We ran BLYP on AlGaB₂N₄ (R3m, no. 160) (+2% isotropic strain within the (0001) plane) and found that its E_strained − E_unstrained is 10.25 meV per atom and its mean in-plane normal stress in the tension-positive convention is 9.153 GPa.
We ran SevenNet-0 (machine-learned potential) on HfNi2Si2 (I4/mmm) and found that its E_f is -0.78 eV atom⁻¹.
When Al₃CuCa₃Si₂ (P-62m, no. 189) is calculated with DFT-r2SCAN, the atomic volume is 19.9 A^3/atom.
When Pt5Sn (C2/m) is calculated with DFT-HSE06, the atomic volume is 15.8 A^3/atom.
We ran OFR2 on Lu₄O₄H₃F (Pm, no. 6) and found that its calculated band gap Eg is 3.22 eV.
We ran vdW-DF on SrTi2Ir3 (P4/mmm) (on the lattice of LaTi2Ir3) and found that its average DOS within approximately ±0.2 eV of the Fermi level is 0.598 states/eV per atom.
When MgSc2Ga (P4/mmm) is calculated with PET-OMat-S (machine-learned potential) (remark: doubtful: it relaxed to a cell whose proportions differ from the given one's by over 8%), the lowest zone-center optical phonon frequency (negative if imaginary) is 96.64 1/cm.
We ran SOGGA11 on SnGe₃C₄ (Amm2, no. 38) and found that its mean high-frequency relative permittivity is 8.454 and its orientationally averaged refractive index in the long-wavelength limit is 2.908.